| Formula | Space group | Case | Method | Remark | Direction-averaged hole mass mh (harmonic mean) [mₑ] |
|---|---|---|---|---|---|
| Ti2LaNaO6 | P4/mmm | - | rVV10+U | doubtful | 1.256 |
| VOF3 | P21/c | -0.75% biaxial strain in the (010) plane | DFT-LDA | - | 5.927 |